Relaxed structures from a DFT study of these cases:
- a Si dangling bond (backed by two N and one O) with added S near the interface of SiO2 on Si3N4
- a Si dangling bond (backed by two N and one O) near the interface of SiO2 on Si3N4

They can include metastable forms and reference structures, such as a clean host or a free molecule. Learned potentials proposed many of the starting structures, and made any amorphous part.

A periodic cell (H10N81O75SSi97, charge -1), relaxed in r2SCAN:
264
Lattice="11.3 0 0 0 11.3 0 0.0291 0.0511 25.4063" pbc="T T T"
O 6.283 10.166 0.196
O 9.03 5.871 0.337
N 1.774 6.459 0.335
Si 6.853 8.639 0.271
Si 3.196 9.713 0.328
O 10.525 10.569 0.317
N 10.695 7.855 0.422
Si 9.633 2.368 0.768
O 11.108 2.99 0.807
O 5.02 5.9 0.757
N 4.174 8.348 0.824
N 1.655 9.25 0.877
Si 1.173 2.017 1.021
Si 6.167 4.766 1.057
N 3.736 11.134 1.108
Si 7.764 1.351 1.185
N 8.198 3.09 1.349
Si 3.516 3.823 1.302
Si 5.455 10.906 1.343
Si 9.997 6.596 1.414
O 2.56 2.547 1.639
N 5.116 3.47 1.648
N 6.238 1.022 1.697
N 6.614 7.97 1.848
N 9.3 0.938 1.907
Si 10.61 11.151 1.859
N 11.198 5.488 2
Si 1.521 6.111 1.96
N 0.663 0.917 2.195
N 2.735 4.956 2.325
N 7.132 5.277 2.393
Si 5.01 8.401 2.392
Si 1.27 9.182 2.575
Si 5.587 2.202 2.821
N 10.96 9.788 2.845
N 5.149 10.038 2.838
Si 7.904 3.779 2.911
Si 7.384 6.885 2.942
N 9.143 7.096 2.904
H 10.234 9.084 2.94
Si 3.71 11.028 2.911
N 1.455 7.531 3.068
Si 10.94 4.593 3.452
H 3.639 6.822 3.468
N 2.338 10.179 3.517
N 4.277 1.262 3.63
N 6.814 2.81 3.732
N 0.869 3.424 3.718
N 9.462 3.822 3.729
N 4.383 7.463 3.699
H 9.672 1.479 3.825
Si 0.684 1.701 3.828
Si 2.376 4.234 3.836
N 10.448 1.285 4.455
Si 9.642 6.688 4.543
N 11.151 5.978 4.643
N 6.819 7.337 4.588
N 2.406 5.66 4.727
Si 1.325 6.904 4.715
N 1.927 1.136 4.917
N 3.397 3.51 5.005
Si 3.511 1.848 5.099
Si 1.862 10.708 5.102
H 7.384 2.515 5.167
N 8.453 5.514 5.155
Si 5.236 7.179 5.16
Si 9.042 3.953 5.451
N 0.307 10.377 5.686
Si 10.265 0.301 5.775
Si 7.779 6.804 5.931
N 9.251 7.759 5.856
N 8.08 2.657 5.979
Si 3.288 4.969 5.958
N 4.844 5.651 6.038
N 1.838 7.685 6.211
N 3.059 10.131 6.234
H 10.898 4.926 6.346
N 8.909 10.665 6.28
H 5.545 10.662 6.414
N 10.212 4.239 6.638
N 5.054 8.26 6.554
N 4.156 1.519 6.691
Si 3.342 8.509 6.787
Si 9.278 9.064 6.894
Si 4.272 11.117 6.961
N 10.73 0.843 7.31
N 2.26 5.154 7.377
Si 5.78 5.249 7.437
N 6.989 6.536 7.412
Si 0.34 10.622 7.381
Si 7.47 2.474 7.539
N 6.057 3.526 7.661
Si 1.814 6.78 7.737
Si 7.972 10.885 7.749
Si 6.317 8.121 7.85
N 7.684 9.149 7.76
N 6.788 0.853 7.93
N 10.742 9.274 7.969
Si 4.671 2.532 8.084
N 1.619 0.184 8.158
Si 10.251 3.775 8.238
N 0.586 3.135 8.303
N 3.153 7.677 8.324
Si 0.522 1.474 8.414
N 8.92 2.709 8.531
Si 1.954 4.048 8.637
N 4.212 10.825 8.698
N 3.266 3.078 8.891
N 4.889 5.525 8.859
N 0.579 6.941 8.955
Si 5.659 0.356 9.237
N 8.869 11.161 9.196
Si 0.231 8.594 9.308
Si 4.284 7.002 9.438
Si 2.595 10.948 9.436
N 5.604 8.134 9.469
Si 9.395 1.46 9.603
N 10.216 4.847 9.587
H 5.264 4.97 9.62
N 5.093 1.842 9.719
N 1.693 9.531 9.883
N 11.079 1.247 9.982
H 9.355 4.833 10.113
N 1.701 4.815 10.177
Si 0.238 5.725 10.207
N 6.459 10.636 10.311
Si 3.567 2.283 10.419
N 2.413 0.978 10.681
Si 8.046 11.167 10.681
Si 5.854 9.128 10.842
N 10.896 8.676 10.904
N 8.428 1.567 11.005
N 3.851 6.489 11.04
H 8.786 7.04 11.059
Si 0.652 0.848 11.375
Si 2.92 5.013 11.357
Si 1.167 9.202 11.476
N 3.678 3.471 11.716
Si 9.969 7.531 11.777
N 11.158 6.238 11.85
O 7.021 8.726 11.941
N 4.452 9.177 11.917
N 8.7 10.734 12.239
Si 3.755 7.635 12.318
N 0.942 10.666 12.293
N 2.027 8.004 12.418
Si 9.082 1.147 12.505
N 10.78 1.584 12.606
O 2.227 5.404 12.793
O 5.636 4.742 12.92
Si 1.143 6.601 12.944
Si 7.423 9.929 13.003
N 6.079 11.062 13.044
Si 4.553 3.541 13.243
N 9.624 8.161 13.334
Si 4.597 10.248 13.316
H 10.18 8.993 13.512
O 3.254 11.139 13.543
O 5.436 2.25 13.598
O 8.06 1.604 13.713
N 4.663 7.046 13.751
Si 1.692 10.745 13.815
Si 6.024 5.963 13.909
O 7.474 6.752 13.907
Si 6.514 1.136 13.973
Si 0.135 1.895 14.127
O 1.262 3.046 14.13
O 0.83 6.87 14.528
Si 8.423 7.951 14.532
O 0.893 0.554 14.647
O 3.638 3.758 14.616
O 1.526 9.42 14.696
N 7.563 9.441 14.656
N 4.835 9.541 14.899
O 10.318 2.283 15.208
Si 4.519 7.91 15.242
O 6.207 5.157 15.319
Si 2.274 3.288 15.386
O 6.376 0.523 15.488
Si 1.533 8.008 15.466
Si 6.274 10.181 15.635
O 3.053 7.605 15.834
O 9.129 7.79 15.977
O 2.445 1.876 16.225
O 5.642 7.397 16.326
O 1.526 4.358 16.406
Si 6.347 5.97 16.707
Si 10.266 2.04 16.799
O 10.508 5.792 16.803
O 0.829 8.231 16.895
O 8.755 1.609 17.094
Si 9.32 6.797 17.235
O 6.143 9.935 17.244
O 0.093 0.985 17.256
O 7.843 6.102 17.326
Si 1.701 0.91 17.356
Si 0.238 4.686 17.384
O 1.972 10.586 17.466
O 10.616 3.385 17.597
O 5.495 5.133 17.752
Si 1.23 9.265 18.097
O 4.709 2.801 18.363
Si 7.993 1.782 18.501
O 6.839 0.707 18.632
O 7.305 3.25 18.61
Si 5.837 10.774 18.604
O 4.383 0.17 18.747
O 2.276 1.591 18.715
Si 5.828 3.915 18.746
O 9.693 7.505 18.659
O 11.102 9.711 18.729
O 0.667 5.173 18.849
Si 3.843 1.657 19.12
O 2.131 8.437 19.19
Si 9.993 8.849 19.546
O 9.099 1.407 19.608
O 8.565 9.567 19.762
O 6.043 9.863 19.931
O 5.76 4.635 20.184
O 3.872 6.593 20.207
Si 0.794 5.015 20.456
Si 2.545 7.508 20.478
O 3.952 2.126 20.66
O 1.895 3.847 20.658
O 1.353 6.477 20.916
Si 7.383 9.869 20.851
O 10.62 8.752 21.048
Si 4.863 5.634 21.091
Si 9.006 1.008 21.179
O 10.712 4.588 21.227
O 7.683 0.069 21.442
Si 3.155 3.264 21.49
O 10.255 0.07 21.591
O 2.903 8.488 21.725
O 9.01 2.493 21.828
O 4.011 4.56 21.965
O 5.816 6.561 21.981
O 7.268 8.756 22.019
Si 10.838 9.964 22.145
Si 10.066 3.595 22.382
O 1.117 10.268 22.378
O 2.643 2.467 22.769
Si 6.818 7.444 22.892
O 11.269 2.694 22.965
Si 2.186 9.209 22.978
O 8.113 6.547 23.278
O 10.115 9.448 23.487
O 9.345 4.383 23.596
Si 1.395 2.943 23.653
O 1.446 4.626 23.705
O 1.267 8.138 23.784
O 3.667 6.555 23.997
O 3.214 9.825 24.078
Si 8.342 5.377 24.4
N 6.099 7.82 24.397
S 8.546 1.401 24.577
Si 2.528 5.506 24.565
O 1.509 1.863 24.863
O 6.931 4.779 24.957
Si 4.704 7.157 25.136
Si 9.945 9.269 25.086
O 3.33 4.234 25.16
Si 1.05 7.978 25.38
O 8.421 8.91 25.362

A periodic cell (H10N81O75SSi97, net moment 1 μB), relaxed in r2SCAN:
264
Lattice="11.3 0 0 0 11.3 0 0.0291 0.0511 25.4063" pbc="T T T"
O 6.293 10.142 0.146
Si 6.856 8.62 0.234
O 9 5.859 0.35
N 1.783 6.456 0.333
Si 3.199 9.721 0.306
N 10.705 7.838 0.41
O 10.475 10.546 0.367
Si 9.53 2.197 0.68
O 10.998 2.874 0.823
O 4.992 5.915 0.774
N 4.172 8.354 0.807
N 1.656 9.254 0.869
Si 1.101 1.988 1.002
Si 6.112 4.781 1.074
N 3.757 11.138 1.087
N 8.269 3.091 1.338
Si 3.45 3.81 1.304
Si 5.492 10.907 1.287
Si 9.999 6.588 1.393
N 6.237 1.032 1.649
O 2.495 2.536 1.623
N 5.06 3.5 1.718
N 6.617 7.962 1.821
N 9.225 0.842 1.884
Si 10.594 11.107 1.917
N 11.193 5.475 1.989
Si 1.514 6.112 1.953
Si 7.736 1.587 2.119
N 0.645 0.879 2.201
N 2.709 4.948 2.33
N 7.084 5.278 2.432
Si 5.015 8.405 2.368
Si 1.29 9.171 2.569
Si 5.482 2.157 2.738
Si 8.008 3.895 2.836
N 5.183 10.042 2.802
Si 7.379 6.92 2.944
N 9.139 7.089 2.885
N 10.971 9.747 2.876
Si 3.735 11.007 2.883
H 10.259 9.026 2.952
N 1.462 7.522 3.065
N 7.034 2.552 3.446
Si 10.965 4.6 3.454
H 3.624 6.853 3.458
N 2.361 10.17 3.506
N 4.269 1.258 3.631
N 0.866 3.412 3.732
N 4.391 7.469 3.681
Si 0.695 1.683 3.818
N 9.479 3.83 3.751
Si 2.373 4.23 3.845
H 9.717 1.863 4.102
N 10.452 1.262 4.44
Si 9.644 6.707 4.528
N 11.147 5.982 4.635
N 6.815 7.374 4.577
N 2.404 5.654 4.731
Si 1.33 6.905 4.718
N 1.935 1.126 4.904
N 3.418 3.509 4.993
Si 3.499 1.846 5.111
N 8.423 5.54 5.112
Si 1.874 10.697 5.095
H 7.41 2.449 5.217
Si 5.231 7.195 5.153
Si 9.024 4.011 5.47
N 0.311 10.388 5.672
Si 10.27 0.293 5.778
N 9.257 7.765 5.844
Si 7.774 6.834 5.92
N 8.066 2.692 5.971
Si 3.296 4.973 5.961
N 4.857 5.65 6.018
N 1.837 7.685 6.208
N 3.061 10.127 6.231
N 8.907 10.666 6.273
H 10.839 5.004 6.388
H 5.544 10.663 6.405
N 5.052 8.26 6.552
N 4.16 1.518 6.684
N 10.161 4.305 6.671
Si 3.341 8.507 6.793
Si 9.285 9.068 6.894
Si 4.273 11.113 6.963
N 10.727 0.84 7.309
N 2.268 5.154 7.373
Si 5.783 5.255 7.432
N 6.995 6.54 7.398
Si 0.348 10.624 7.378
Si 7.462 2.473 7.558
N 6.054 3.527 7.648
Si 1.812 6.778 7.74
N 7.687 9.146 7.749
Si 7.974 10.882 7.752
N 6.79 0.853 7.918
Si 6.318 8.122 7.855
N 10.749 9.272 7.955
N 1.623 0.192 8.148
Si 4.664 2.534 8.087
N 0.576 3.144 8.276
Si 10.242 3.784 8.258
N 3.153 7.674 8.323
Si 0.522 1.48 8.41
N 8.919 2.702 8.518
Si 1.948 4.049 8.635
N 4.211 10.825 8.692
N 4.892 5.529 8.849
N 3.257 3.073 8.884
N 0.57 6.934 8.946
Si 5.656 0.355 9.236
N 8.871 11.156 9.194
Si 0.228 8.591 9.305
Si 4.285 7.002 9.441
Si 2.59 10.95 9.435
N 5.605 8.134 9.466
Si 9.397 1.453 9.602
N 10.21 4.842 9.607
H 5.263 4.969 9.61
N 5.092 1.844 9.71
N 1.687 9.531 9.872
N 11.082 1.255 9.975
N 1.699 4.814 10.172
H 9.365 4.807 10.159
Si 0.237 5.725 10.215
N 6.461 10.634 10.3
Si 3.564 2.283 10.421
N 2.411 0.977 10.673
Si 8.046 11.165 10.683
Si 5.854 9.127 10.845
N 10.893 8.675 10.896
N 8.429 1.566 10.997
N 3.851 6.486 11.036
H 8.785 7.038 11.056
Si 0.647 0.849 11.377
Si 2.919 5.01 11.357
Si 1.166 9.201 11.472
N 3.675 3.469 11.712
N 11.157 6.24 11.849
Si 9.964 7.532 11.778
O 7.027 8.728 11.935
N 4.452 9.175 11.911
N 8.699 10.737 12.237
Si 3.755 7.633 12.318
N 0.941 10.665 12.284
N 2.026 8.001 12.408
Si 9.079 1.151 12.504
N 10.779 1.586 12.599
O 2.225 5.402 12.787
O 5.626 4.741 12.916
Si 1.143 6.601 12.944
Si 7.425 9.928 13.006
N 6.08 11.06 13.037
Si 4.548 3.538 13.247
N 9.619 8.162 13.332
Si 4.598 10.246 13.316
H 10.185 8.984 13.522
O 3.252 11.136 13.532
O 5.429 2.245 13.593
O 8.054 1.608 13.705
N 4.658 7.046 13.748
Si 1.691 10.742 13.811
Si 6.019 5.961 13.907
O 7.468 6.752 13.899
Si 6.51 1.135 13.971
Si 0.13 1.894 14.125
O 1.253 3.048 14.132
O 0.828 6.868 14.525
Si 8.418 7.945 14.532
O 0.889 0.551 14.637
O 3.63 3.754 14.614
O 1.523 9.415 14.687
N 7.561 9.438 14.656
N 4.835 9.54 14.897
O 10.305 2.269 15.2
Si 4.515 7.909 15.241
O 6.203 5.154 15.314
Si 2.268 3.283 15.39
O 6.375 0.52 15.484
Si 1.53 8.007 15.464
Si 6.272 10.178 15.638
O 3.049 7.606 15.833
O 9.123 7.779 15.975
O 2.438 1.866 16.22
O 5.64 7.395 16.322
O 1.519 4.348 16.414
Si 6.34 5.965 16.705
Si 10.255 2.024 16.791
O 10.501 5.779 16.8
O 0.819 8.228 16.89
O 8.746 1.585 17.089
O 0.084 0.971 17.246
Si 9.313 6.784 17.232
O 6.141 9.934 17.246
Si 1.692 0.9 17.349
O 7.834 6.095 17.327
Si 0.225 4.67 17.384
O 1.967 10.578 17.461
O 10.601 3.369 17.59
O 5.481 5.128 17.744
Si 1.223 9.259 18.092
O 4.699 2.786 18.35
Si 7.981 1.775 18.492
O 7.293 3.242 18.587
Si 5.831 10.764 18.611
O 6.836 0.696 18.652
O 2.265 1.581 18.71
Si 5.815 3.902 18.728
O 9.694 7.489 18.657
O 11.099 9.702 18.733
O 4.376 0.158 18.756
O 0.643 5.152 18.856
Si 3.831 1.646 19.111
O 2.12 8.426 19.185
Si 9.991 8.832 19.541
O 9.091 1.426 19.607
O 8.563 9.55 19.757
O 6.039 9.847 19.937
O 5.746 4.61 20.174
O 3.859 6.575 20.184
Si 0.764 5.009 20.461
Si 2.535 7.491 20.463
O 3.931 2.125 20.65
O 1.847 3.828 20.69
Si 7.385 9.845 20.846
O 1.341 6.467 20.916
Si 4.848 5.617 21.066
O 10.612 8.736 21.051
Si 9.007 0.989 21.163
O 10.667 4.609 21.239
O 7.696 11.341 21.448
O 10.271 0.061 21.55
Si 3.136 3.256 21.484
O 2.91 8.464 21.715
O 8.983 2.468 21.85
O 3.987 4.559 21.952
O 5.802 6.541 21.962
O 7.281 8.724 22.016
Si 10.848 9.962 22.123
Si 10.049 3.584 22.376
O 1.128 10.259 22.356
O 2.658 2.465 22.784
O 11.283 2.699 22.908
Si 6.811 7.409 22.87
Si 2.194 9.2 22.955
O 8.087 6.483 23.276
O 10.143 9.473 23.492
Si 1.387 2.928 23.636
O 9.306 4.302 23.639
O 1.432 4.61 23.73
O 1.276 8.134 23.776
O 3.662 6.541 23.988
O 3.216 9.823 24.061
S 8.89 1.237 24.392
Si 8.319 5.338 24.415
N 6.095 7.786 24.381
Si 2.526 5.494 24.559
O 1.474 1.853 24.851
O 6.912 4.74 25.009
Si 4.69 7.158 25.121
Si 9.947 9.246 25.077
O 3.348 4.231 25.163
O 8.426 8.859 25.32
Si 1.063 7.974 25.368

A periodic cell (H10N81O75SSi97, charge +1), relaxed in r2SCAN:
264
Lattice="11.3 0 0 0 11.3 0 0.0291 0.0511 25.4063" pbc="T T T"
O 6.325 10.187 0.214
N 1.793 6.457 0.333
Si 6.868 8.644 0.262
Si 3.201 9.725 0.314
O 10.537 10.56 0.303
O 9.022 5.861 0.36
N 10.711 7.847 0.423
Si 9.67 2.337 0.765
O 11.123 2.978 0.815
O 5.015 5.93 0.765
N 4.191 8.368 0.82
N 1.667 9.249 0.879
Si 1.197 1.999 1.006
Si 6.137 4.793 1.054
N 3.749 11.14 1.112
Si 7.765 1.33 1.187
Si 3.506 3.824 1.292
N 8.233 3.039 1.376
Si 10.013 6.593 1.406
Si 5.461 10.896 1.351
O 2.57 2.539 1.641
N 6.246 1.023 1.718
N 5.112 3.483 1.658
N 9.315 0.891 1.841
Si 10.653 11.117 1.847
N 6.627 7.98 1.853
N 11.208 5.487 2
Si 1.535 6.109 1.951
N 0.674 0.909 2.188
N 2.738 4.949 2.326
N 7.128 5.277 2.392
Si 5.014 8.4 2.388
Si 1.295 9.168 2.572
Si 5.557 2.208 2.804
N 10.979 9.771 2.845
N 5.158 10.036 2.848
Si 7.915 3.81 2.893
Si 7.399 6.895 2.926
N 9.151 7.074 2.92
H 10.251 9.067 2.93
Si 3.717 11.025 2.912
N 1.472 7.522 3.067
Si 10.952 4.606 3.451
H 3.667 6.799 3.452
N 2.349 10.174 3.517
N 4.282 1.266 3.629
N 6.829 2.812 3.7
N 0.864 3.423 3.722
N 9.455 3.841 3.725
N 4.407 7.443 3.693
Si 0.694 1.698 3.817
Si 2.38 4.229 3.836
H 9.654 1.599 3.891
N 10.444 1.281 4.436
Si 9.664 6.708 4.561
N 6.842 7.256 4.599
N 2.416 5.654 4.727
N 11.162 5.98 4.651
Si 1.344 6.905 4.713
N 1.93 1.133 4.906
N 3.403 3.505 5.002
Si 3.512 1.844 5.105
Si 1.867 10.705 5.098
H 7.388 2.47 5.205
Si 5.236 7.138 5.163
N 8.501 5.506 5.253
Si 9.05 3.909 5.443
N 0.306 10.383 5.673
Si 10.261 0.295 5.767
N 9.251 7.775 5.863
N 8.081 2.631 5.986
Si 3.286 4.959 5.964
N 4.851 5.633 6.045
Si 7.798 6.814 5.981
N 1.843 7.69 6.203
N 3.065 10.134 6.23
H 10.953 4.865 6.31
N 8.907 10.672 6.285
H 5.543 10.637 6.433
N 5.061 8.234 6.545
N 10.25 4.196 6.612
N 4.165 1.516 6.687
Si 3.34 8.515 6.779
Si 9.286 9.08 6.913
Si 4.273 11.117 6.975
N 10.739 0.859 7.285
N 2.254 5.159 7.372
N 6.989 6.538 7.438
Si 0.35 10.631 7.373
Si 5.781 5.245 7.462
Si 7.461 2.468 7.559
N 6.058 3.525 7.658
Si 1.812 6.79 7.736
N 7.689 9.152 7.763
Si 7.97 10.893 7.764
N 6.783 0.856 7.932
Si 6.327 8.124 7.884
N 10.747 9.289 7.964
Si 4.663 2.531 8.091
N 1.619 0.196 8.152
N 0.567 3.156 8.293
Si 10.234 3.795 8.255
N 3.164 7.682 8.313
Si 0.517 1.48 8.412
N 8.914 2.723 8.527
Si 1.954 4.065 8.646
N 4.206 10.83 8.702
N 3.252 3.076 8.881
N 4.88 5.528 8.867
N 0.579 6.953 8.943
N 8.874 11.178 9.199
Si 5.652 0.359 9.251
Si 0.231 8.606 9.313
Si 2.589 10.96 9.444
Si 4.283 7.008 9.457
N 5.602 8.141 9.478
Si 9.386 1.48 9.62
N 10.198 4.889 9.566
H 5.234 4.965 9.633
N 5.084 1.849 9.716
N 1.692 9.536 9.874
N 11.079 1.273 9.973
H 9.348 4.862 10.112
N 1.69 4.823 10.174
Si 0.234 5.747 10.211
N 6.464 10.637 10.302
Si 3.56 2.294 10.43
N 2.402 0.991 10.672
Si 8.044 11.176 10.695
N 10.893 8.687 10.898
Si 5.853 9.137 10.863
N 8.421 1.58 11.009
N 3.838 6.497 11.042
H 8.78 7.056 11.049
Si 0.643 0.86 11.389
Si 2.911 5.019 11.369
Si 1.166 9.209 11.481
N 3.671 3.481 11.713
N 11.15 6.253 11.842
Si 9.956 7.547 11.781
O 7.03 8.738 11.941
N 4.447 9.185 11.916
N 8.701 10.748 12.243
Si 3.752 7.644 12.331
N 0.943 10.676 12.284
N 2.021 8.007 12.408
Si 9.078 1.163 12.518
N 10.78 1.601 12.598
O 2.209 5.408 12.792
O 5.622 4.754 12.915
Si 1.133 6.611 12.95
Si 7.426 9.938 13.017
N 6.081 11.07 13.037
Si 4.549 3.55 13.254
N 9.613 8.172 13.333
Si 4.598 10.259 13.326
H 10.191 8.983 13.535
O 3.252 11.149 13.529
O 5.429 2.254 13.586
O 8.053 1.618 13.713
N 4.654 7.056 13.751
Si 1.693 10.754 13.818
Si 6.017 5.971 13.913
O 7.464 6.763 13.901
Si 6.508 1.145 13.977
Si 0.132 1.909 14.131
O 1.257 3.058 14.132
O 0.818 6.883 14.526
Si 8.415 7.953 14.538
O 0.884 0.561 14.636
O 3.631 3.766 14.614
O 1.525 9.423 14.683
N 7.56 9.448 14.662
N 4.833 9.551 14.901
O 10.304 2.281 15.202
Si 4.513 7.919 15.248
O 6.197 5.163 15.318
Si 2.269 3.294 15.394
O 6.37 0.53 15.486
Si 1.526 8.018 15.47
Si 6.271 10.188 15.646
O 3.046 7.612 15.833
O 9.131 7.792 15.973
O 2.441 1.877 16.22
O 5.642 7.406 16.321
O 1.522 4.363 16.412
Si 6.343 5.976 16.709
Si 10.258 2.039 16.796
O 10.509 5.798 16.805
O 0.82 8.245 16.894
O 8.75 1.6 17.096
O 0.09 0.988 17.249
Si 9.317 6.798 17.234
O 7.839 6.107 17.321
O 6.143 9.943 17.25
Si 1.698 0.916 17.357
Si 0.23 4.686 17.386
O 1.973 10.593 17.464
O 10.604 3.387 17.59
O 5.487 5.147 17.756
Si 1.228 9.276 18.096
O 4.705 2.807 18.355
Si 7.986 1.79 18.499
O 7.299 3.257 18.6
Si 5.833 10.78 18.611
O 4.38 0.175 18.749
O 6.842 0.708 18.655
O 2.272 1.6 18.714
Si 5.823 3.92 18.739
O 9.687 7.511 18.657
O 11.102 9.723 18.732
O 0.652 5.167 18.858
Si 3.841 1.663 19.111
O 2.123 8.44 19.189
Si 9.991 8.855 19.535
O 9.095 1.439 19.617
O 8.569 9.58 19.767
O 6.037 9.864 19.939
O 5.755 4.63 20.186
O 3.873 6.599 20.208
Si 0.786 5.018 20.458
Si 2.541 7.509 20.469
O 3.953 2.134 20.654
O 1.876 3.842 20.678
Si 7.382 9.873 20.846
O 1.353 6.477 20.922
O 10.62 8.754 21.043
Si 4.859 5.633 21.083
Si 9 1.009 21.172
O 10.705 4.592 21.25
O 7.684 0.068 21.457
Si 3.155 3.267 21.481
O 10.252 0.08 21.602
O 2.904 8.489 21.722
O 8.996 2.478 21.872
O 4 4.568 21.969
O 5.814 6.55 21.993
O 7.276 8.757 22.022
Si 10.837 9.967 22.126
Si 10.062 3.592 22.385
O 1.112 10.276 22.387
O 2.652 2.467 22.769
Si 6.82 7.444 22.876
O 11.256 2.688 22.992
Si 2.188 9.216 22.963
O 8.108 6.542 23.297
O 10.113 9.446 23.478
Si 1.4 2.934 23.637
O 9.334 4.355 23.628
O 1.445 4.616 23.723
O 1.276 8.144 23.785
O 3.674 6.563 23.993
O 3.216 9.832 24.075
Si 8.345 5.375 24.405
N 6.11 7.829 24.398
Si 2.539 5.504 24.549
S 8.552 1.411 24.578
O 1.519 1.85 24.854
O 6.947 4.748 24.996
Si 4.705 7.177 25.12
Si 9.961 9.249 25.066
O 3.357 4.242 25.156
Si 1.068 7.974 25.372
O 8.441 8.909 25.385
